Calculated properties

When the (112̄0) surface plane of tungsten molybdenum chromium nitride W₂MoCrN₄ [P6̄m2] (thickness t = 4.2 Å) is calculated with DFT-r2SCAN, the density of states within about 0.2 eV of the Fermi energy is 0.359 states/eV per atom. We ran optPBE-vdW on titanium replacing molybdenum (site 3 of 3) in Ta-W-Mo compound Ta₆WMo₅ [C2/m] (1 out of 10) and found that its density of states within about 0.4 eV of the Fermi energy is 0.810 states/eV per atom. We ran DFT-PBEsol on In substituting for Al in double perovskite Sr2AlTaO6 [Fm-3m] (1 in 4) (remark: doubtful: two programs disagree under PBEsol) and found that its ΔE_sub is 4.96 eV. When the strontium nickel hydride SrNiH₆ [R3̄m] is calculated with PBEsol+DMFT, the largest long-lived d-shell local moment in the paramagnetic state is 0.013 μ_B and the largest unscreened (instantaneous) d-shell local moment is 0.987 μ_B. When phosphorus replacing nitrogen (next to 4 Ti and 2 W) in titanium tungsten nitride Ti₂W₂N₃ [I4/mmm] (1 out of 15) is calculated with r2SCAN+SOC, the density of states within about 0.4 eV of the Fermi energy is 0.372 states/eV per atom. When a neutral Ba vacancy in Ba4SrSn3O12 [Im-3m] (40-atom cell) is calculated with DFT-PBEsol, the density of states within about 0.4 eV of the Fermi energy is 0.866 states/eV per atom. We ran WC on the (110) surface of HfCu2In [Fm-3m] (4.5 Å film) and found that its electron work function is 4.04 eV. We ran DFT-r2SCAN on potassium replacing lanthanum (next to 12 Ge) in lanthanum iridium germanide La₂IrGe₃ [P6/mmm] (1 out of 8) and found that its a-axis lattice constant is 8.559 Å, its c-axis lattice parameter is 4.400 Å, its mean dopant–neighbour distance over the 12 closest atoms is 3.372 Å and its volume change per atom is 1.315 %.